Crystal & Symmetry & Method & Result \\
\hline
orthorhombic HfTiN & Pmn2₁ & r2SCAN meta-GGA & absolute value of eQV_zz/h at the titanium nucleus 27.0 MHz; position of the highest-frequency peak in the titanium NQR spectrum 5.39 MHz; electric field gradient Vzz at N 0.35 ×10²¹ V/m²; electric field gradient asymmetry η at the nitrogen nucleus 0.01; absolute value of eQV_zz/h at the nitrogen nucleus 0.172 MHz; position of the highest-frequency peak in the nitrogen NQR spectrum 0.129 MHz \\
orthorhombic CaNiRu & Imma & r2SCAN meta-GGA & absolute value of eQV_zz/h at the nickel nucleus 16.6 MHz; position of the highest-frequency peak in the nickel NQR spectrum 8.95 MHz; electric field gradient Vzz at Ru 10.6 ×10²¹ V/m²; electric field gradient asymmetry η at the ruthenium nucleus 0.16; absolute value of eQV_zz/h at the ruthenium nucleus 117 MHz; position of the highest-frequency peak in the ruthenium NQR spectrum 35.0 MHz \\